Simulation summary

La4Ni3Sb8 (P-4m2), neutral Sb vacancy (site 3 of 4), 30-atom cell by r2SCAN meta-GGA -> average outward relaxation of the first-neighbor shell around the defect 0.189 Å, largest displacement magnitude among host-lattice atoms 0.269 Å